Simulation summary

Calculations on HfMoCo5ZnGa2 in C2/m with r²SCAN yield a mean atomic volume of 12.8 Å^3/atom.
With r²SCAN, we obtain for La3Sc2AlO9 in P-3c1, #165 a mean atomic volume of 12.5 Å^3/atom.